Calculated properties

ωB97X-D3(BJ) gives gaseous Zn(dmae)2⁻ (doublet, anion of: bis(2-dimethylaminoethoxo)zinc) (remark: the ion is at best metastable) a distance between the central Zn atom and a coordinating O atom of 1.997 Å, a distance between the central Zn atom and a coordinating N atom of 2.369 Å, an angle between two Zn–N bonds of 159 degrees, a smallest ∠(N–Zn–O) of 81 degrees, a largest angle subtended at Zn by N and O of 87 degrees and an angle between two Zn–O bonds of 111 degrees.